Computed values

compound & system & functional & result \\
\hline
the first intermediate in the aqueous cleavage of the Si-Ge bond of SiH2(GeH3)-GeH3 (a cluster model of SiGe) by F⁻ with NH4⁺ & 3 further explicit waters, etchant at 1 mol/L, its parts already together, associative path; at this point: adduct & ωB97M-V/SMD//B3LYP-D4 & Si–Ge(leaving group) Wiberg bond index 0.75; IAO-derived charge of the silicon center 0.61 e; IAO partial charge of the leaving germanium atom -0.01 e; Wiberg bond index of the newly formed Si–F bond 0.32 \\
second transition state in the aqueous oxidation of the Si-Ge bond of Si(OH)3-Ge(GeH3)3 (a cluster model of SiGe) by peracetic acid & 3 further explicit waters, etchant at 1 mol/L, multistep oxidation; at this point: H transfer & ωB97M-V/SMD//B3LYP-D4 & Si–Ge(leaving group) Wiberg bond index 0.79; IAO-derived charge of the silicon center 1.58 e; IAO partial charge of the leaving germanium atom -0.22 e \\